DFT results

* monoclinic NaTl3Cu4Te2O12 [C2/m], Pb_Tl center (site 2 of 2), 1 out of 6: PBEsol (remark: not the ground state) net spin moment of the cell 7 μB, largest spin moment on one atom 0.542 μB
* rock-salt chromium nitride [Fm-3m]: PBEsol (remark: not the ground state) density of states within about 0.4 eV of the Fermi level 1.009 states/eV per atom, spin polarisation near the Fermi level 48.98 %
* monoclinic HfTiZr2Se2O10 [Cm]: r2SCAN+D3(BJ) mean distance from Hf to its 8 nearest neighbours 2.172 Å, mean distance from Ti to its 8 nearest neighbours 2.077 Å
* (110)-oriented triclinic RbSb2Se4 surface [P-1], film 10.6 angstroms in thickness: HISS+SOC calculated band gap 2.30 eV
* (100)-oriented tetragonal Ag8Ge surface [I4/mmm], film 12.9 angstroms in thickness: PET-OMat-S (machine-learned potential) surface energy 0.83 J/m²
* hexagonal CaCo3Ga2 [P6/mmm], Ti_Ca center, 1 out of 6: r²SCAN (remark: doubtful) substitution energy 0.37 eV
* monoclinic As4S3Te3 [Cm], sheet, 1-layer-thick film: PET-OMAD-S+D3(BJ) (machine-learned potential) formation energy 0.01 eV per atom
* (110)-oriented monoclinic BaCu4P2 surface [C2/m], film 11.4 angstroms in thickness: r²SCAN work function 4.44 eV
* monoclinic Lu2TiSiO7 [Cm], S_O center (site 3 of 5), 1 out of 21: PBEsol substitution energy 3.76 eV
* LiCN4H2O [P-1], sheet, 1 layer: PBEsol+D3 electron affinity 1.19 eV
* monoclinic Mo4S5Te3 [Pm], Bi_Te center (site 1 of 3), 1 out of 6: r2SCAN+D3(BJ) (remark: doubtful: the moment doesn't fit the electron count, so bands are partly filled on this k-mesh) calculated widest gap near the Fermi level 0.322 eV, calculated gap between filled and empty levels 0.000 eV
* (100)-oriented tetragonal BeAg2SnS4 surface [I-4], film 14.1 angstroms in thickness: HSE06 mean distance to the nearest neighbour 2.227 Å, distance between the film's outermost nuclei 14.77 Å, shortest distance between two atoms 1.982 Å
* (001)-oriented monoclinic In5Sn2 surface [C2/m], film 7.4 angstroms in thickness: HSE06 work function 4.07 eV
* monoclinic NbRh [P2/m], Ti_Nb center (site 1 of 2), 1 out of 12: r²SCAN (remark: doubtful: the cells may differ in a second way, such as a distortion that only some of them made, so their differences needn't come from the stated change) substitution energy -0.79 eV
* monoclinic TaSn2S3Te2Se [Cm]: LDA calculated band gap 0.00 eV
* (10-10)-oriented hexagonal FeNi2 surface [P-62m], film 11.7 angstroms in thickness: HSE12 (remark: doubtful: the cells may be in different spin or electronic states, so their differences needn't come from the stated change) work function 4.61 eV
* hexagonal magnesium boron nitride (Mg3BN3) [P63/m]: PBEsol elastic Debye temperature 850.9 K
* Tl2Cu2ZrS4 [C2/m], neutral S-on-Cu antisite, 27-atom cell, from the pure elements: HSE06 (remark: doubtful: it includes the strain energy of another functional's geometry) formation energy 2.20 eV
* BaSrSi [Pnma]: MACE-MPA-0 (machine-learned potential) formation energy -0.36 eV per atom
* trigonal Hf4ZrS2Se8 [P3m1], neutral Zr_i center, 45 atoms/cell: HSE06+D3(BJ) (remark: doubtful: the moment doesn't fit the electron count, so bands are partly filled on this k-mesh) calculated gap between filled and empty levels 0.000 eV, net spin moment of the cell 1 μB, largest spin moment on one atom 0.177 μB
* orthorhombic Ti2TaNbC4 [Pmmm], neutral V_Nb center, 32 atoms/cell: r2SCAN+SOC density of states within about 0.4 eV of the Fermi level 0.255 states/eV per atom
* (010)-oriented orthorhombic FeCo5 surface [Cmmm], film 5.3 angstroms in thickness: HSE06 density of states within about 0.2 eV of the Fermi level 0.312 states/eV per atom, spin polarisation near the Fermi level -18.46 %, largest spin moment on one atom 3.280 μB
* monoclinic Sc4InAl2N7 [Cm], neutral V_Sc center (site 2 of 4), 42-site supercell, all Δμ = 0 relative to the elemental phases: PBEsol formation energy 9.01 eV
* (100)-oriented orthorhombic Cd5S3Se2 surface [Imm2], film 8.4 angstroms in thickness: Stillinger-Weber (force field) surface energy 0.85 J/m²
* tetragonal Rh5PdSe8 [I-4m2], neutral V_Rh center (4-fold site), 28 atoms/cell: r²SCAN density of states within about 0.4 eV of the Fermi level 0.553 states/eV per atom
* MgPd6Zn5 [Cmmm], neutral Zn vacancy (site 2 of 3), 36-atom cell: HSE06 density of states within about 0.4 eV of the Fermi level 0.188 states/eV per atom
* Ti4CuZn, (110) film, ≈10 Å thick, Cu → Au substitution at the outermost Cu sites: PBEsol density of states within about 0.2 eV of the Fermi level 0.958 states/eV per atom, spin polarisation near the Fermi level 1.57 %, largest spin moment on one atom 0.704 μB
* (110)-oriented tetragonal CrRu2Zn surface [P4/mmm], film 8.1 angstroms in thickness: LDA (remark: doubtful: it includes the strain energy of another functional's geometry) surface energy 2.68 J/m²
* tetragonal Ti3Fe2Ga [P4/mmm]: mBEEF density of states within about 0.2 eV of the Fermi level 0.450 states/eV per atom
* Co4Pt5Ni [P4/mmm], (110) surface, 5.7 Å film: PBEsol surface energy 2.60 J/m²
* Sc5FeZn4 [P4/mmm], (110) surface, 6.8 Å film: PBEsol+DMFT calculated band gap 0.00 eV
* triclinic AuAg5Zn6 [P-1]: r²SCAN (remark: doubtful: the k-mesh, or the interpolation on it, may be too coarse) density of states within about 0.4 eV of the Fermi level 0.225 states/eV per atom